1. Ti2As [Pnma]: DFT-PBEsol density of states within about 0.4 eV of the Fermi level 0.826 states/eV per atom
2. Ca2GaGeAs [P21/m], substitutional Sb impurity at the Ge site, 1 in 6: PET-OMAD-S (machine-learned potential) substitution energy -0.62 eV
3. HfTiNbSi6 [Imm2]: DFT-r2SCAN volume 14.9 Å³/atom
4. Nb4Mo3Ru [Pmmm]: BLYP density of states within about 0.4 eV of the Fermi level 0.625 states/eV per atom